We ran r²SCAN on Mg2Re4Si5 (space group Ibam) and found that its formation energy is -0.25 eV atom⁻¹.

We ran r²SCAN on Ba3VTe5 (space group P63/mcm) and found that its formation energy is -1.54 eV atom⁻¹.

When Ba4Al4Ge3Si (space group P-6m2) is calculated with r2SCAN+rVV10, the formation energy is -0.56 eV atom⁻¹.

We ran r2SCANh on Nb8 O22 Si1 (space group #5) and found that its formation energy is -2.91 eV atom⁻¹.

We ran r²SCAN on Ba2 F1 Ge1 O4 Rb1 (space group #140) and found that its formation energy is -2.74 eV atom⁻¹.

When As2 Cs1 Ta1 (space group #122) is calculated with r²SCAN, the formation energy is -0.39 eV atom⁻¹.

We ran r2SCAN+rVV10 on Mg3Si(BO3)2(CO3)2 (space group C2) and found that its formation energy is -2.43 eV atom⁻¹.

When antifluorite diberyllium boride (space group #225) is calculated with r²SCAN, the formation energy is 0.05 eV atom⁻¹. As measured, it has a formation enthalpy of -16.7 kcal/mol, or -0.241 eV/atom (298 K).

When Al4 Ge2 Nd1 Ni1 (space group #166) is calculated with r²SCAN, the formation energy is -0.56 eV atom⁻¹.

We ran r2SCAN+rVV10 on Sb2 Sr2 Zn1 (space group #6) and found that its formation energy is -0.99 eV atom⁻¹.

When As3 In3 Te1 Zn1 (space group #160) is calculated with r2SCAN+rVV10, the formation energy is -0.37 eV atom⁻¹.

When As2 Mo1 Te2 (space group #166) is calculated with r2SCAN+rVV10, the formation energy is -0.17 eV atom⁻¹.

We ran r²SCAN on C6 Nb5 Ta1 (space group #12) and found that its formation energy is -0.65 eV atom⁻¹.

When Au1 Cs1 Zn2 (space group #160) is calculated with r²SCAN, the formation energy is -0.23 eV atom⁻¹.

When chalcopyrite magnesium silicon nitride (space group #122) is calculated with r2SCAN+rVV10, the formation energy is -1.40 eV atom⁻¹.

When BeMoN2 (space group R3m) is calculated with r2SCAN+rVV10, the formation energy is -0.97 eV atom⁻¹.

We ran HSE06 on MgBeMn2Al4Mo3O16 (space group P3m1) and found that its formation energy is -2.51 eV atom⁻¹.

We ran r²SCAN on Ca2TlIn (space group Fm-3m) and found that its formation energy is -0.55 eV atom⁻¹.

When La6 Mg23 Si1 (space group #225) is calculated with r²SCAN, the formation energy is -0.18 eV atom⁻¹.

When Al2 C2 Hf3 Ta1 (space group #156) is calculated with r²SCAN, the formation energy is -0.72 eV atom⁻¹.

When As2 Ga3 Ge1 Sb1 (space group #31) is calculated with r2SCAN+rVV10, the formation energy is -0.28 eV atom⁻¹.

We ran r²SCAN on B4 La1 W1 (space group #55) and found that its formation energy is -0.49 eV atom⁻¹.

When As4 Ga2 Mg1 Si1 (space group #121) is calculated with HSEsol, the formation energy is -0.41 eV atom⁻¹.

We ran PBEsol on Ge7 Ti9 (space group #149) and found that its formation energy is -0.63 eV atom⁻¹.